{"formula": "Cl-covered Si(001)-2×1", "case": "neutral N atom on Si's site, 2.36 nm² cell", "xc": "HSE06-D3(BJ)//r2SCAN+rVV10", "remark": "r2SCAN+rVV10 missed its lab check", "segregation energy from the ninth atomic layer to the top atomic layer, with that site's Cl gone to the gas as ½ Cl2 (negative if favourable) [eV]": 0.24}